Calculated properties

| compound | system | functional | remark | isotropic ⁹¹Zr hyperfine coupling a [MHz] |
|---|---|---|---|---|
| monoclinic ZrO2 | oxygen divacancy (V_O–V_O), charge +1, spin 1/2, on the O site with 4 Zr at a mean 2.21 Å and the O site with 3 Zr at a mean 2.09 Å, about C1 symmetry, nucleus: Zr with 5 O at 2.03 to 2.23 Å, 3.47 Å from the atom with the most spin | PBEsol on HSE06 geometries | hardly checked against measurements for such a metal; much of the isotropic part may be the PAW potential's error; the isotropic part is numerically unsure by about 3 MHz; the orbital term is left out, and may be large; the isotropic part lacks core polarization | -21.8 |